First-principles data

Formula & Symmetry & Case & Theory & Result \\
\hline
Cu3PSe2S2 & Pmn21 & - & r2SCAN+rVV10 & ρ_calc 4.99 g/cm3; energy relative to the most stable decomposition products 19 meV atom⁻¹; cohesive energy per atom 3.71 eV per atom \\
Cs2BiSb & P212121 & temperature: 300 & r2SCAN+rVV10 & r2SCAN-BTE phonon thermal conductivity at 300 K, maximised over all directions 0.38 W m-1 K-1; direction-averaged phonon thermal conductivity of the isotopically pure crystal at 300 K from the Boltzmann transport equation with r2SCAN 0.28 W m-1 K-1; four-phonon (4ph) share of scattering among the phonons responsible for heat transport at 300 K from the Peierls–Boltzmann equation in r2SCAN 14.0 %; phonon mean free path at 50% cumulative lattice thermal conductivity at 300 K (BTE, r2SCAN) 8.0 nm; lattice thermal conductivity along the a axis at 300 K from the Boltzmann transport equation with r2SCAN 0.23 W m-1 K-1; r2SCAN lattice thermal conductivity κL in the b direction at 300 K from the phonon Boltzmann equation 0.38 W m-1 K-1 \\
OsBeSi & I4mm & - & r2SCAN+rVV10 & ρ_calc 11.20 g/cm3; energy relative to the most stable decomposition products 6 meV atom⁻¹; cohesive energy per atom 6.27 eV per atom \\
LiMg2SbP & Immm & - & rev-vdW-DF2 & ρ_calc 3.00 g/cm3; energy relative to the most stable decomposition products 124 meV atom⁻¹; DOS at EF 0.10 per eV per atom \\